{"formula": "surface reaction HCOOH(ads) → HCO(ads) + OH(ads) on (CH3)3CN-covered Mo(321) (3.0 (CH3)3CN per nm²)", "case": "surface cell area 1.67 nm²", "xc": "optB88-vdW//rev-vdW-DF2", "remark": "the same calculation in rev-vdW-DF2 missed its lab check on clean surfaces' barriers; the layer has a lower arrangement that the search missed; counts from the reactant's rearranged layer; the top may be too high, as its layer is in a higher form than the reactant's; the search may have missed a lower arrangement of the layer; any barrier to entering the layer is left out", "apparent activation energy relative to the gas-phase reactant [eV]": -1.11}
{"formula": "reaction Ir(C2H4)2(Cp)* → Ir(C2H4)(Cp)* + C2H4* on Ir(211)", "xc": "rev-vdW-DF2", "remark": "this method missed its lab check; it probably has a faster way to split; only an estimate, as no saddle converged; further bonds break past the saddle", "apparent activation energy relative to the gas-phase reactant [eV]": -4.63}
{"formula": "reaction Ru(cymene)(chd)* → Ru(chd)* + cymene* on Ru(0001) precovered with 5.0 H per nm²", "case": "1.59 nm² cell, chd: 1,3-cyclohexadiene, cymene: p-cymene", "xc": "r2SCAN+rVV10//rev-vdW-DF2", "remark": "the same calculation in rev-vdW-DF2 missed its lab check on clean surfaces' barriers; the search may have missed a lower arrangement of the layer; any barrier to entering the layer is left out; DFT didn't follow the whole path", "apparent activation energy relative to the gas-phase reactant [eV]": -1.13}
{"formula": "(CH3)3CNH2* → CH3C(CH2)(CH3)NH2* + H* on Rh(111) precovered with 7.9 CO/nm²", "case": "surface cell area 1.01 nm²", "xc": "RPBE//rev-vdW-DF2", "remark": "any barrier to entering the layer is left out", "apparent activation energy relative to the gas-phase reactant [eV]": 1.20}